DFT results

orthorhombic HfSnO$_4$ (010) surface [Cmmm], 3.4 Å film by DFT (LDA) => E$_{vac}$ − E$_F$ 6.3 eV
SrGeMoO6 [P312] by PET-OMat-S (machine-learned potential) => modulus of rigidity (Hill average) 41.60 GPa, VRH-averaged elastic modulus E 109.3 GPa, second-order elastic constant C$_{11}$ 216.4 GPa, second-order elastic constant C$_{12}$ 104.8 GPa, second-order elastic constant C$_{13}$ 48.16 GPa, second-order elastic constant C$_{33}$ 114.1 GPa
NiAs-type IrSn (10$\bar{1}$0) surface [P6$_3$/mmc], 10.4 Å film by PET-OMat-S (machine-learned potential) => γ$_{surf}$ 1.1 J/m²
rhombohedral CSi$_3$ (11$\bar{2}$0) surface [R3m], 8.5 Å film by DFT-PBEsol => density of states within about 0.2 eV of the Fermi energy 0.288 states/eV per atom